1. thiospinel CuZr2S4: r2SCAN meta-GGA ρ_calc 4.42 g/cc, energy relative to competing phases -1 meV/atom, crystal binding energy relative to isolated atoms 5.42 eV/atom, density of states at the Fermi energy 0.40 per eV per atom
2. Cu2Hg2O5 (No. 2): r2SCAN+rVV10 ρ_calc 9.16 g/cc, energy relative to competing phases 62 meV/atom, crystal binding energy relative to isolated atoms 3.18 eV/atom
3. (O2)Al2F8 (No. 4): r2SCAN+rVV10 ρ_calc 2.92 g/cc, energy relative to competing phases 23 meV/atom, crystal binding energy relative to isolated atoms 4.31 eV/atom
4. Y3MnC4 (Immm): r2SCAN meta-GGA ρ_calc 5.47 g/cc, energy relative to competing phases 94 meV/atom, crystal binding energy relative to isolated atoms 6.11 eV/atom, density of states at the Fermi energy 0.40 per eV per atom
5. ZnWSiN4 (I212121): r2SCAN meta-GGA ρ_calc 6.72 g/cc, energy relative to competing phases 162 meV/atom, crystal binding energy relative to isolated atoms 5.34 eV/atom
6. TaVGe2 (No. 6): r2SCAN meta-GGA ρ_calc 9.35 g/cc, energy relative to competing phases 109 meV/atom, crystal binding energy relative to isolated atoms 5.34 eV/atom, density of states at the Fermi energy 0.34 per eV per atom
7. NiCoScF7 (No. 2): r2SCAN+U ρ_calc 4.05 g/cc, energy relative to competing phases 20 meV/atom
8. Sb2Po2Se (No. 166): r2SCAN+D4 ρ_calc 7.58 g/cc, energy relative to competing phases -12 meV/atom, density of states at the Fermi energy 0.00 per eV per atom